Crystal	Case	Functional	Remark	Result
the reaction (Cp)* + O* → cyclo[CCHCHCHCH]* + OH* on Ir(211)	-	harmonic transition-state theory on rev-vdW-DF2	this method missed its lab check on barriers	log10 of the forward rate constant in site⁻¹ s⁻¹ at 200 °C and unit coverages -3.6; log10 of the forward rate constant in site⁻¹ s⁻¹ at 300 °C and unit coverages -0.6; log10 of the forward rate constant in site⁻¹ s⁻¹ at 400 °C and unit coverages 1.5; log10 kb (s⁻¹ per site, unit coverages) at 300 °C 2.2
reaction Si₂H₅Cl(g) + e⁻ → SiH₂Cl⁻(g) + SiH₃⁺(g) + e⁻	parent molecule: chlorodisilane	PBE0-D3(BJ)//ωB97X-D3(BJ)	not checked against measurements	thermodynamic threshold (T = 0 K) 9.62 eV
Mo adatom on Re(0001)	-	RPBE	the same calculation in r2SCAN+rVV10 missed its lab check on metal adatoms	energy change on adsorbing an isolated atom on the surface (negative if bound) -4.492 eV
clean Cu₂O(111)	ordered monolayer of the alcohol C8H18O (R-OH → RO* + H*, R = octyl, H* on a surface anion), areal density 4.84 nm⁻², 3-molecule supercell	rev-vdW-DF2	this kind of calculation missed its lab check; a non-stoichiometric surface may be more stable; not every molecule is bonded to the surface; protons moved, so the layer isn't quite the equation's product; includes a rearrangement of the surface	monolayer height, measured from the uncoated surface's highest atom to the molecules' highest atom with H omitted 10.0 Å
w-GaN with 6.25% Si and 2.08% compensating vacancies on the cation sublattice	σ = 0, single SQS configuration, Ga₄₄Si₃N₄₈	PBEsol	not checked against measurements	kt² 1.6 %
RhCl(PF₃)₂* + Al* → Rh(PF₃)₂* + AlCl* step on the (211) surface of Rh	-	rev-vdW-DF2	this method puts whole depositions too far uphill; a bond is so stretched that an adsorbate may be little more than its pieces	energy change of the surface reaction, each species adsorbed on its own -0.51 eV
adsorbate-free Ru(0001)	C atom (in C3H9Si; bonded to 3 H and Si; one of 3 alike) of the adsorbed product of the step SiMe3(NMe2) → SiMe3* + NMe2*, adsorption density 0.99 nm⁻²	r2SCAN ΔSCF on r2SCAN+rVV10 geometries	its lab check passed, but had no case like this; the product may have lower forms	EB(C 1s) (EF = 0, calibrated to one experimental line) 283.37 eV
reaction of H₃O⁺(aq) with the InN model cluster In(OH)₂(H₂O)-NH₂ that hydrolyzes the In–N bond	hydrolytic pathway, 1 M etchant, 3 added explicit waters	ωB97M-V/SMD//B3LYP-D4	this method missed its lab check; includes the metal's uptake of water; the metal may hold too few waters	complexation free energy at 25 °C (reactant complex minus separated reactants) -40.3 kJ/mol; ΔG(separated reactants → TS) at 25 °C for In–N rupture 7.1 kJ/mol; free energy of the product complex with respect to the isolated reactants at 25 °C -25.1 kJ/mol